First-principles data

We ran transition-state theory on rev-vdW-DF2//r2SCAN+rVV10 on the reaction [C2H3O2]* + MoOCl4 → Cl* + [C2H3O2]MoOCl3 at a full inhibitor layer of acetic acid (bound by AcOH + OH* → C2H3O2* + H2O; 3.4 per nm²), less one molecule per cell, on amorphous SiO₂ with 4.1×10¹⁴ OH/cm² (1.45 nm² cell, gas at 10 Pa) (remark: not checked against measurements; from a constrained structure, not a true saddle; one patch of a glass that a learned potential made; the slab has a lower form; with estimated vibrations) and found that its log10 of the site-normalised net rate (s⁻¹) at 250 °C, parallel reactions not considered is -10.8, its log10 of the site-normalised net rate (s⁻¹) at 400 °C, parallel reactions not considered is -8.5 and its log10 of the site-normalised net rate (s⁻¹) at 550 °C, parallel reactions not considered is -7.0.